{"compound": "NaErTi2O6(010) slab", "space_group": "Pmn2_1", "method": "r2SCAN", "remark": "4f levels left out", "ionization energy [eV]": 6.94}
{"compound": "Cd3Te2S(11-20) slab", "space_group": "P3m1", "method": "r2SCAN", "ionization energy [eV]": 5.64}
{"compound": "Ba6Ga2O", "space_group": "P21/c", "method": "HSE06", "density [g/cm³]": 4.58, "energy above competing phases [meV/atom]": 44}
{"compound": "Ti5Ge2Sb2", "space_group": "Cmce", "method": "r2SCAN", "volume [Å³ per atom]": 18.0}
{"compound": "TmNiGe2", "space_group": "Cmcm", "method": "r2SCAN", "formation energy [eV per atom]": -0.70}
{"compound": "BaWN3", "space_group": "P2_1/c", "method": "an optimally tuned hybrid (PBE-based, with a spin-orbit correction)", "theoretical excess of the least direct gap over the band gap, by the optimally tuned hybrid [eV]": 0.04}
{"compound": "BaLaGaO4", "space_group": "P2_12_12_1", "method": "r2SCAN", "density [g/cm³]": 6.33, "energy above competing phases [meV/atom]": -19, "cohesive energy [eV/atom]": 5.87}
{"compound": "CaGe3Se4", "space_group": "R3m", "method": "r²SCAN, on the structure from HSEsol, of the electrons alone, at long wavelengths", "refractive index in r2SCAN": 4.102, "birefringence in r2SCAN": 0.305}
{"compound": "C15 YCo2(331) slab", "method": "r2SCAN", "surface energy [J/m²]": 1.52}
{"compound": "Ba4Ge2Te5Se3", "space_group": "P1", "method": "r²SCAN+rVV10", "shear modulus [GPa]": 14, "Young's modulus [GPa]": 35}
{"compound": "NaGaTeO5", "space_group": "C2/c", "system": "gap: HSE06, wavelength: 589, thickness: 500", "method": "r²SCAN with independent particles and HSE06's gap, at long wavelengths", "long-wave refractive index by independent particles": 1.778, "long-wave birefringence by independent particles": 0.015}
{"compound": "CaAl2Si6O16", "space_group": "P1", "method": "a learned potential, quasi-harmonic to first order, on a structure that the potential relaxed and DFT didn't", "mean linear thermal expansion at 300 K by a learned potential [10⁻⁶/K]": 0.47, "mean linear thermal expansion from 300 to 1000 K by a learned potential [10⁻⁶/K]": 1.8, "mean Grüneisen parameter at 300 K by a learned potential": 0.050, "thermal pressure coefficient at 300 K by a learned potential [MPa/K]": 0.09}
{"compound": "NiAs-type ScTe", "space_group": "P6_3/mmc", "method": "a calculation of the electrons' pair interaction (RPA screening on LDA's bands, with Morel-Anderson retardation)", "Coulomb repulsion μ* for phonons of 25 meV": 0.11}
{"compound": "K4BeAs2", "space_group": "R-3m", "method": "r²SCAN+rVV10", "magnetic moment [μB per atom]": 0.00}
{"compound": "HfZr4N5", "space_group": "I4/m", "method": "anisotropic Eliashberg theory in r²SCAN", "superconducting temperature by anisotropic Eliashberg theory in r2SCAN [K]": 13.6}
{"compound": "Gd2ZrO5", "space_group": "Pnma", "method": "Meep, on r²SCAN with the gap of HSE06", "wire-grid extinction ratio at 248 nm [dB]": 0.2, "wire-grid transmittance at 248 nm [%]": 100}
{"compound": "Mg2B", "space_group": "Fm-3m", "method": "r2SCAN", "density [g/cm³]": 2.04, "energy above competing phases [meV/atom]": 415, "states at Fermi level [per eV per atom]": 0.51}
{"compound": "Ga4BiSb3", "space_group": "P-43m", "method": "r²SCAN+rVV10", "bulk modulus [GPa]": 53}
{"compound": "SrAl2O(BO3)2(01-18) slab", "space_group": "R-3c", "method": "r2SCAN", "ionization energy [eV]": 6.90}
{"compound": "HgCd4Te5", "space_group": "R3m", "method": "r²SCANh", "magnetic moment [μB per atom]": 0.00}
{"compound": "HgZn2Se3", "space_group": "Cc", "method": "the RPA on the rivals' mixture (on r²SCAN's orbitals)", "energy above the rivals' mixture by the RPA [meV per atom]": 14}
{"compound": "YMg2Pd5", "space_group": "I4/mmm", "method": "r2SCAN", "theoretical band gap [eV]": 0.00}
{"compound": "CdZn2S3", "space_group": "Cc", "method": "r²SCANh", "theoretical least direct gap [eV]": 2.83, "theoretical band gap with spin-orbit coupling [eV]": 2.81, "density [g/cm³]": 4.41, "energy above competing phases [meV/atom]": 11}
{"compound": "GaAsO4", "space_group": "C2221", "method": "HSE06", "theoretical least direct gap [eV]": 5.44}